DFT results

## gas-phase reaction SbCl3(NHMe2) → SbCl3 + HNMe2
ωB97M(2)//PBE0-D3(BJ) results
remark: not checked against measurements
bond-breaking enthalpy at 298 K: 58.7 kJ/mol

## gas-phase reaction SiCl3(dmp) → SiCl3 + dmp, dmp: 3-dimethylaminopropyl
PBE0-D3(BJ) results
remark: not checked against measurements
bond-breaking enthalpy at 298 K: 369.4 kJ/mol
entropy of reaction, ΔS_rxn (T = 298 K, P = 1 bar): 214 J/(mol K)

## gas-phase reaction ReO3Me → ReO2Me + O
CCSD(T)//PBE0-D3(BJ) results
remark: not checked against measurements; a ground state's spin is unsure
bond-breaking enthalpy at 298 K: 635.3 kJ/mol

## gas-phase reaction Ti(MeCp)(NMe2)3 → Ti(MeCp)(NMe2)2 + NMe2
ωB97M(2)//PBE0-D3(BJ) results
remark: not checked against measurements
bond-breaking enthalpy at 298 K: 292.9 kJ/mol

## gas-phase reaction Si(OtBu)4 → Si(OtBu)3 + OtBu
r2SCAN-D4//PBE0-D3(BJ) results
remark: not checked against measurements
bond-breaking enthalpy at 298 K: 495.6 kJ/mol

## gas-phase reaction SeMe(SiH3) → SeMe + SiH3
CCSD(T)//PBE0-D3(BJ) results
bond-breaking enthalpy at 298 K: 306.1 kJ/mol

## the gas-phase reaction AlMe2(acac) → AlMe(acac) + Me, acac: acetylacetonato
ωB97M-V//PBE0-D3(BJ) results
remark: not checked against measurements
bond-breaking enthalpy at 298 K: 381.8 kJ/mol
G(products) − G(reactants) at 298 K and 1 bar: 334 kJ/mol
G(products) − G(reactants) at 500 K and 1 bar: 300 kJ/mol
G(products) − G(reactants) at 700 K and 1 bar: 267 kJ/mol

## gas-phase reaction PMe2(nPr) → PMe2 + nPr
ωB97M-V//PBE0-D3(BJ) results
bond-breaking enthalpy at 298 K: 303.0 kJ/mol
G(products) − G(reactants) at 298 K and 1 bar: 246 kJ/mol
G(products) − G(reactants) at 500 K and 1 bar: 207 kJ/mol
G(products) − G(reactants) at 700 K and 1 bar: 167 kJ/mol